First-principles data

r2SCAN+rVV10 predicts that the AlCl3 adsorption complex on clean Ir(111) (non-dissociative adsorption, θ = 0.98 nm⁻²) has a shortest bond from adsorbate Cl to surface Ir of 2.46 Å, a shortest bond from adsorbate Al to surface Ir of 2.43 Å and a largest change in Al-Cl bond length on adsorption of 0.180 Å.